[HSE06 ΔSCF on r2SCAN+rVV10 geometries] α-cristobalite SiO2(101) with 4.9 Q³ silanols/nm², V atom (in Cl2OV; bonded to O and 2 Cl, and to O of the surface) of the adsorbed product of the step O-H* + VOCl3 → O-VOCl2* + HCl, adsorbed at an areal density of 0.61/nm² (remark: not checked against measurements; the product may have lower forms; less sure, as electrons probably drifted into a level that the hole pulls down; less sure for a transition metal in a compound): core-level V 2p3/2 binding-energy shift (relative to V bonded to O and 3 Cl in gaseous VOCl3) = -0.50 eV